Within DFT-HSE06, Ga5P2As2Sb (space group R3m) is found to have a formation energy per atom of -0.40 eV atom⁻¹.
Within PET-MAD-S 1.6 (machine-learned potential), Ag3VS2Te2 (space group Cmm2) is found to have a softest optical mode frequency at q = 0 (negative if unstable) of 32.46 cm⁻¹, a lattice thermal conductivity (κ_xx + κ_yy + κ_zz)/3 at 300 K of 1.027 W/m·K and a Tr(κ_L)/3 at 300 K with zero isotopic mass variance of 1.029 W/m·K.
Within WC, MgBeHg2S4 (space group I-42m) is found to have a calculated minimum direct band gap of 1.017 eV.
Y2PtP (space group Amm2) was studied in vdW-DF2, where its formation energy per atom equals -1.41 eV atom⁻¹.
Within DFT-r2SCAN, NaIn2Cl3 (space group Immm) is found to have a mean atomic volume of 28.6 Å³/atom.
InAl3Ag4Mg2Sr2 (space group Cm) was studied in DFT-PBEsol, where its formation energy per atom equals -0.26 eV atom⁻¹.
Within PET-OMat-S (machine-learned potential), NiAuCaGe2 (space group I-4m2) is found to have an elastic stiffness coefficient c44 of 19.80 GPa, a polycrystalline Poisson's ratio ν (Hill average) of 0.373, a longitudinal sound velocity v_l (polycrystalline) of 3.713 km s⁻¹, an isotropic aggregate V_S of 1.671 km s⁻¹ and a θ_D from elastic constants of 210.6 K.
Within MACE-MPA-0 (machine-learned potential), In3AlSi2S2 (space group C2) is found to have a formation energy per atom of -0.21 eV atom⁻¹.